Computed values

- Ge4S5TeSe2 (Cm): DFT (PBEsol) DOS within ~0.4 eV of EF 0.281 states/eV per atom
- monoclinic As1 C1 Na2 O7 Sn1 (#11): DFT-LDA DOS within ~0.4 eV of EF 0.152 states/eV per atom